Calculated properties

N on Si's site in zinc-blende SiGe in F-43m (an ordered alloy, in its lowest form at each charge) was studied in DD-r2SCAN (remark: not checked against measurements), where its elastic dipole P at charge +1, Fermi level at the valence band maximum, with P_ij = P δ_ij (positive for expansion of the host) equals -11.2 eV. Within RPBE, a vanadium dopant on a Ni site in CaF2-type NiSi2 (remark: not checked against measurements) is found to have a triply degenerate eigenvalue of the elastic dipole tensor (> 0 for dilatation of the crystal) of 3.2 eV. In_{Al} in alpha-Al was studied in RPBE (remark: the same calculation in PBEsol missed its lab check), where its triply degenerate eigenvalue of the elastic dipole tensor (> 0 for dilatation of the crystal) equals 5.2 eV. V_{B} in zinc-blende BN (in its lowest form at each charge) was studied in HSE06 (remark: not checked against measurements), where its isotropic elastic dipole in charge state 0 (positive for lattice expansion) equals 3.4 eV. Pt_{Co} in CaF2-type CoSi2 was studied in PBEsol (remark: not checked against measurements), where its triply degenerate eigenvalue of the elastic dipole tensor (> 0 for dilatation of the crystal) equals 10.9 eV. Ga on Al's site in B2 NiAl in Pm-3m was studied in RPBE (remark: not checked against measurements), where its triply degenerate eigenvalue of the elastic dipole tensor (> 0 for dilatation of the crystal) equals 0.6 eV. Within DD-r2SCAN, interstitial Na in diamond cubic Si in Fd-3m (in its lowest form at each charge) is found to have an elastic dipole P at charge +1, Fermi level at the valence band maximum, with P_ij = P δ_ij (positive for expansion of the host) of 9.0 eV. Within PBEsol, Ta_{Co} in fcc Co (remark: the same calculation in RPBE missed its lab check) is found to have a triply degenerate eigenvalue of the elastic dipole tensor (> 0 for dilatation of the crystal) of 7.8 eV. B_{i} in 3C-SiC (in the lowest form on its migration path) was studied in HSE06 (remark: not checked against measurements), where its elastic dipole P at charge +3, Fermi level at the valence band maximum, with P_ij = P δ_ij (positive for expansion of the host) equals 1.9 eV. Ru_{i} in diamond-cubic Ge in Fd-3m (in the lowest form on its migration path) was studied in HSE06 (remark: the same calculation in r2SCAN missed its lab check), where its isotropic elastic dipole in charge state 0 (positive for lattice expansion) equals 3.5 eV. Al_{Ru} in B2 RuAl in Pm-3m was studied in r²SCAN (remark: not checked against measurements), where its triply degenerate eigenvalue of the elastic dipole tensor (> 0 for dilatation of the crystal) equals 4.3 eV. Mn_{Mg} in rock-salt MgO (in its lowest form at each charge) was studied in DD-r2SCAN (remark: the supercell may bias an open shell's anisotropy; not checked against measurements), where its isotropic elastic dipole in charge state 0 (positive for lattice expansion) equals 4.4 eV.